{"formula": "HfO2:Te (Pca2₁, Te on 3.12% of cation sites)", "case": "σ = 0, Hf31TeO64 SQS (one configuration), monodomain, direction 1 = longest axis, direction 3 = +P defined from the fluorite structure", "xc": "hybrid DFT (HSE06)", "remark": "not checked against measurements", "e33 piezoelectric coefficient [C/m²]": -1.13, "e31 piezoelectric coefficient [C/m²]": -1.84, "e32 piezoelectric coefficient [C/m²]": -1.30, "e15 piezoelectric coefficient [C/m²]": -0.31, "e24 piezoelectric coefficient [C/m²]": 0.53}
{"formula": "orthorhombic Pca2₁ ZrO2", "case": "(111) film, +1% biaxial strain, single domain, axis 1 = long axis, axis 3 ∥ P (fluorite reference)", "xc": "DFT (r2SCAN)", "remark": "not checked against measurements", "e33 piezoelectric coefficient [C/m²]": -1.44, "e31 piezoelectric coefficient [C/m²]": -2.37, "e32 piezoelectric coefficient [C/m²]": -1.98, "e15 piezoelectric coefficient [C/m²]": -0.39, "e24 piezoelectric coefficient [C/m²]": 0.74}
{"formula": "ZrO2:Ce (Pca2₁, Ce on 6.25% of cation sites)", "case": "one Zr30Ce2O64 quasi-random supercell as a single-domain (001) film, equibiaxial strain of 0%, Voigt axes set with 1 on the long axis and 3 on the polarization vector counted from the fluorite structure", "xc": "DFT (r2SCAN)", "remark": "not checked against measurements", "e33 piezoelectric coefficient [C/m²]": -1.56, "e31 piezoelectric coefficient [C/m²]": -1.90, "e32 piezoelectric coefficient [C/m²]": -1.91, "e15 piezoelectric coefficient [C/m²]": -0.27, "e24 piezoelectric coefficient [C/m²]": 0.73}
{"formula": "HfO2:Ti (Pca2₁, Ti on 6.25% of cation sites)", "case": "one Hf30Ti2O64 quasi-random supercell as a single-domain (001) film, equibiaxial strain of -1%, Voigt axes set with 1 on the long axis and 3 on the polarization vector counted from the fluorite structure", "xc": "DFT (LDA)", "remark": "not checked against measurements", "e33 piezoelectric coefficient [C/m²]": -1.18, "e31 piezoelectric coefficient [C/m²]": -1.15, "e32 piezoelectric coefficient [C/m²]": -1.47, "e15 piezoelectric coefficient [C/m²]": -0.13, "e24 piezoelectric coefficient [C/m²]": 0.84}
{"formula": "polar orthorhombic (Pca21) Hf0.5Zr0.5O2 with Sr on 3.12% of the cation sites and compensating vacancies on 1.56% of the O sites", "case": "(111) film at -1% biaxial strain, one quasi-random Zr16Hf15SrO63 cell, single domain, axis 1 the long one and 3 along the polarization as counted from fluorite", "xc": "DFT (r2SCAN)", "remark": "not checked against measurements", "e33 piezoelectric coefficient [C/m²]": -1.49, "e31 piezoelectric coefficient [C/m²]": -1.46, "e32 piezoelectric coefficient [C/m²]": -1.74, "e15 piezoelectric coefficient [C/m²]": -0.23, "e24 piezoelectric coefficient [C/m²]": 0.63}
{"formula": "polar orthorhombic (Pca21) Hf0.5Zr0.5O2 with Be on 3.12% of the cation sites and compensating vacancies on 1.56% of the O sites", "case": "(001) film at 0% biaxial strain, one quasi-random Zr16Hf15BeO63 cell, single domain, axis 1 the long one and 3 along the polarization as counted from fluorite", "xc": "DFT-PBEsol", "remark": "not checked against measurements", "e33 piezoelectric coefficient [C/m²]": -1.31, "e31 piezoelectric coefficient [C/m²]": -1.32, "e32 piezoelectric coefficient [C/m²]": -1.48, "e15 piezoelectric coefficient [C/m²]": -0.20, "e24 piezoelectric coefficient [C/m²]": 0.71}
{"formula": "wurtzite AlN with 25% Mg and 12.5% Ta on the cation sublattice", "case": "(0001) thin film under +2% biaxial strain, one quasirandom Al30Mg12Ta6N48 supercell, monodomain state", "xc": "DFT-PBEsol", "remark": "not checked against measurements", "e33 piezoelectric coefficient [C/m²]": 3.00, "e31 piezoelectric coefficient [C/m²]": -0.52, "e15 piezoelectric coefficient [C/m²]": -0.15, "effective piezoelectric stress coefficient e31,f of a clamped film [C/m²]": -2.80}
{"formula": "polar orthorhombic (Pca21) Hf0.5Zr0.5O2 with Tm on 18.8% of the cation sites and compensating vacancies on 4.69% of the O sites", "case": "stress-free, one quasi-random Hf13Zr13Tm6O61 cell, single domain, axis 1 the long one and 3 along the polarization as counted from fluorite", "xc": "DFT (r2SCAN)", "remark": "not checked against measurements; the polar phase is strongly distorted", "e33 piezoelectric coefficient [C/m²]": -0.37, "e31 piezoelectric coefficient [C/m²]": -0.06, "e32 piezoelectric coefficient [C/m²]": -0.66, "e15 piezoelectric coefficient [C/m²]": 0.19, "e24 piezoelectric coefficient [C/m²]": 0.76}
{"formula": "ferroelectric Pca21-phase ZrO2 with uncompensated V_O (1.56% of O sites)", "case": "-2% biaxially strained single-domain (001) film, Zr32O63 cell, axes 1 and 3 along the long axis and the fluorite-referenced polarization, respectively", "xc": "DFT-PBEsol", "remark": "not checked against measurements", "e33 piezoelectric coefficient [C/m²]": -1.12, "e31 piezoelectric coefficient [C/m²]": -0.78, "e32 piezoelectric coefficient [C/m²]": -1.85, "e15 piezoelectric coefficient [C/m²]": -0.05, "e24 piezoelectric coefficient [C/m²]": 0.90}
{"formula": "Mg-doped wurtzite BeO with Mg on 8.33% of cation sites", "case": "unstressed single-domain crystal, disorder represented by a single Be44Mg4O48 quasirandom cell", "xc": "hybrid DFT (HSE06)", "remark": "not checked against measurements", "e33 piezoelectric coefficient [C/m²]": 0.66, "e31 piezoelectric coefficient [C/m²]": -0.28, "e15 piezoelectric coefficient [C/m²]": -0.08, "effective piezoelectric stress coefficient e31,f of a clamped film [C/m²]": -0.45}
{"formula": "wurtzite AlN with 12.5% Mg and 4.17% Mo on the cation sublattice", "case": "unstressed single-domain crystal, disorder represented by a single Al40Mg6Mo2N48 quasirandom cell", "xc": "hybrid DFT (HSE06)", "remark": "not checked against measurements", "e33 piezoelectric coefficient [C/m²]": 1.82, "e31 piezoelectric coefficient [C/m²]": -0.58, "e15 piezoelectric coefficient [C/m²]": -0.27, "effective piezoelectric stress coefficient e31,f of a clamped film [C/m²]": -1.27}
{"formula": "HfO2:Ce (Pca2₁, Ce on 9.38% of cation sites)", "case": "σ = 0, Hf29Ce3O64 SQS (one configuration), monodomain, direction 1 = longest axis, direction 3 = +P defined from the fluorite structure", "xc": "DFT (r2SCAN)", "remark": "not checked against measurements", "e33 piezoelectric coefficient [C/m²]": -1.40, "e31 piezoelectric coefficient [C/m²]": -1.80, "e32 piezoelectric coefficient [C/m²]": -1.40, "e15 piezoelectric coefficient [C/m²]": -0.26, "e24 piezoelectric coefficient [C/m²]": 0.63}
{"formula": "polar orthorhombic (Pca21) Hf0.5Zr0.5O2 with Ce on 3.12% of the cation sites", "case": "stress-free, one quasi-random Zr16Hf15CeO64 cell, single domain, axis 1 the long one and 3 along the polarization as counted from fluorite", "xc": "DFT-PBEsol", "remark": "not checked against measurements", "e33 piezoelectric coefficient [C/m²]": -1.50, "e31 piezoelectric coefficient [C/m²]": -1.53, "e32 piezoelectric coefficient [C/m²]": -1.60, "e15 piezoelectric coefficient [C/m²]": -0.22, "e24 piezoelectric coefficient [C/m²]": 0.73}
{"formula": "wurtzite GaN with 25% Zn and 25% Hf on the cation sublattice", "case": "unstressed single-domain crystal, disorder represented by a single Ga24Zn12Hf12N48 quasirandom cell", "xc": "hybrid DFT (HSE06)", "remark": "not checked against measurements", "e33 piezoelectric coefficient [C/m²]": 2.48, "e31 piezoelectric coefficient [C/m²]": -0.46, "e15 piezoelectric coefficient [C/m²]": -0.23, "effective piezoelectric stress coefficient e31,f of a clamped film [C/m²]": -1.90}
{"formula": "polar orthorhombic (Pca21) HfO2 with Er on 18.8% of the cation sites and compensating vacancies on 4.69% of the O sites", "case": "stress-free, one quasi-random Hf26Er6O61 cell, single domain, axis 1 the long one and 3 along the polarization as counted from fluorite", "xc": "DFT (r2SCAN)", "remark": "not checked against measurements; the polar phase is strongly distorted; functionals disagree widely", "e33 piezoelectric coefficient [C/m²]": -0.05}
{"formula": "La-doped wurtzite Al0.67Sc0.33N with La on 16.7% of cation sites", "case": "(0001) thin film under 0% biaxial strain, one quasirandom Al24Sc16La8N48 supercell, monodomain state", "xc": "DFT-PBEsol", "remark": "not checked against measurements", "e33 piezoelectric coefficient [C/m²]": 2.26, "e31 piezoelectric coefficient [C/m²]": -0.72, "e15 piezoelectric coefficient [C/m²]": -0.51, "effective piezoelectric stress coefficient e31,f of a clamped film [C/m²]": -2.15}